r²SCAN run on AlRuFeNb [P4/nmm], (001) face, non-spin-polarized finished: surface energy per unit area = 3.2 J/m^2
r²SCAN run on In3AsP2 [Imm2], (132) face finished: surface energy per unit area = 0.7 J/m^2
GGA-PBEsol run on L10 HgPt, (210) face finished: surface energy per unit area = 1.1 J/m^2
r2SCAN+rVV10 run on MoKOCl2F3 [P-1], (101) face finished: surface energy per unit area = 0.2 J/m^2
r2SCAN+rVV10 run on PdMg2O4 [Cmmm], (201) face finished: surface energy per unit area = 1.5 J/m^2
r²SCAN run on SnHfO4 [P2/c], (11-1) face finished: surface energy per unit area = 1.5 J/m^2
r²SCAN run on Re2NbTa2 [I4/mmm], (112) face finished: surface energy per unit area = 3.5 J/m^2
r²SCAN run on HgAg2GeS4 [I-42m], (105) face finished: surface energy per unit area = 0.4 J/m^2
r2SCAN+D4 run on Pt3AsTe [R-3m], (0001) face finished: surface energy per unit area = 0.3 J/m^2
r²SCAN run on Al4PtCo3 [P4/mmm], (201) face finished: surface energy per unit area = 1.9 J/m^2
r2SCAN+U run on Mo3MnZnO8 [P63mc], (0001) face (remark: may be polar) finished: surface energy per unit area = 1.0 J/m^2
r2SCAN+rVV10 run on In6MgAs4Se4 [F-43m], (100) face (remark: may be polar) finished: surface energy per unit area = 0.8 J/m^2
r2SCAN+rVV10 run on GaInPtCa2As3 [P3m1], (10-12) face finished: surface energy per unit area = 0.8 J/m^2
r2SCAN+rVV10 run on TlScTe2 [R-3m], (0001) surface finished: surface energy per unit area = 0.3 J/m^2
r²SCAN run on SiTe2O8 [P-1], (011) face finished: surface energy per unit area = 1.1 J/m^2
r²SCAN run on CoSbSe [P213], (110) face, non-spin-polarized finished: surface energy per unit area = 1.2 J/m^2